Calculations on TiMnFeGa [F-43m] (j: 0.85, double counting: fixed, bands: pbesol, kelvin: 600) with PBEsol+DMFT at 600 K with J = 0.85 eV and a fixed double counting, paramagnetic yield a gap in the paramagnetic DMFT spectral function of 0.0 eV, a maximum persistent local moment μ_loc (one Cartesian component, paramagnetic DMFT) of 2.14 Bohr magnetons and a largest DMFT instantaneous local moment m_inst along the spin quantisation axis of 2.72 Bohr magnetons.